Formula & Space group & System & Theory & Result \\
\hline
Ba1 Li2 Te2 & #139 & - & TM & average volume per atom 27.7 A^3/atom \\
F6 Fe1 Pb1 & #148 & in the FeSnF$_6$ lattice & PBEsol+DMFT & largest persistent d-electron local moment in the paramagnet 4.729 μ_B; maximum short-time (τ = 0) d-shell moment 4.758 μ_B \\
Ir1 Si1 Y2 & #38 & -2% axial strain in the [001] direction & HISS & density of states within about 0.2 eV of the Fermi energy 0.447 states/eV per atom; Fermi velocity averaged over the Fermi surface 4.146 10⁵ m/s; strain-induced change in total energy 2.437 meV/atom; σ$_{uniaxial}$ (tensile > 0) -1.772 GPa \\
Au1 S2 Sc1 & #166 & - & LDA & bulk modulus K 76 GPa \\